Computed values

HoCuS2 (space group Pnma), interstitial Ho by r²SCAN with HSE06 band edges => unpaired electrons outside 4f shells (charge +3) 0.00, unpaired electrons outside 4f shells (charge +2) 1, unpaired electrons outside 4f shells (charge 0) 1
CuMnCrO₄ (space group Imma) by r2SCAN => energy above hull 0.0 meV/atom, cohesive energy 5.01 eV/atom, density 5.51 g/cm³
SrAs₂O₆ (101̄0) (space group P3̄1m), 2 O termination above As, from the bulk band edges by HSE06 => electron affinity 4.24 eV
Na₂PbI₄ (space group Cmmm), Pb-on-Na antisite defect by r²SCAN+rVV10 with HSE06 band edges => transition level above valence band (-1/-2) 3.04 eV, transition level below conduction band (-1/-2) 0.53 eV, transition level above valence band (-2/-3) 3.54 eV, transition level below conduction band (-2/-3) 0.03 eV